Calculated properties

aqueous [Zn(HS)(H2O)4]⁺ (distorted trigonal bipyramidal, singlet; ligand, in any protonation state: sulfide) was studied in B3LYP-D4/C-PCM with no outer waters, where its bond length from Zn to HS equals 2.279 Å, its minimum Zn–O(H2O) bond distance equals 2.091 Å and its longest Zn–OH2 bond length equals 2.204 Å.